Computed values

compound; symmetry; case; theory; remark; result; experimental value
ilmenite CdSnO3; R-3; Zr substituting for Sn, 12.5% Zr; HSE06 hybrid DFT; -; "calculated largest eigenvalue gap in the neighborhood of the Fermi level 3.056 eV; calculated energy gap between occupied and unoccupied states 3.056 eV"; undoped CdSnO3 (ilmenite, R-3): band gap 3.07 eV
Zr2Sn; Pnma; (001) surface, 18.2 Å film; SG4; doubtful: it includes the strain energy of another functional's geometry; γ_surf 1.92 J/m^2; -
CsH; P-6m2; neutral Li interstitial, 36-atom cell, Cs-rich; HSE06 hybrid DFT; doubtful: it includes the strain energy of another functional's geometry; ΔEf 1.30 eV; -
tetragonal AlZn2Mg2; P4/mbm, no. 127; (100) surface, 16.5 Å film; r2SCAN meta-GGA; -; γ_surf 1.06 J/m^2; -
Ta2V3Rh; P63/mmc; Hf substituting for Ta, 1 in 12; optB88-vdW; -; electronic density of states near the Fermi level (within about 0.4 eV) 1.013 states/eV per atom; -
Zr6NiGa2; P-62m; neutral Zr vacancy (14-fold site), 27-atom cell; r2SCAN meta-GGA; -; electronic density of states near the Fermi level (within about 0.4 eV) 1.002 states/eV per atom; -
tetragonal Mg2NaRbP2; P4mm, no. 99; arsenic on the phosphorus site (site 2 of 2), 25% As; PBEsol+D3; -; "calculated largest eigenvalue gap in the neighborhood of the Fermi level 1.073 eV; calculated energy gap between occupied and unoccupied states 1.073 eV"; -
hexagonal In3RhIr2Mg3; P-62m, no. 189; -; SevenNet-0 (machine-learned potential); -; cell volume per atom 18.2 Å^3/atom; -
HfSn2S2Se4; -; sheet; HSE06 hybrid DFT; -; CBM depth below vacuum 5.27 eV; -
tetragonal Pb2Pt; I4/mcm, no. 140; silver on the lead site, 1 in 16; GGA-PBEsol; -; electronic density of states near the Fermi level (within about 0.4 eV) 0.482 states/eV per atom; -
rhombohedral Pb3Mg2S3Se2; R3m, no. 160; -; TASK; -; conduction-band effective mass 0.34 m₀; -
tetragonal Zn5Zr2Sc; I4/mmm, no. 139; (100) surface, 4.4 Å film; GGA-PBEsol; -; γ_surf 1.60 J/m^2; -